Simulation summary

Formula & Symmetry & Theory & Remark & ΔH$_{mix}$ relative to Ta$_{2}$Au (Fmmm) and Mo$_{2}$Au (Fmmm) [meV/atom] \\
\hline
TaMoAu & Cmmm & rSCAN & doubtful: it includes the strain energy of another functional's geometry & -91.11 \\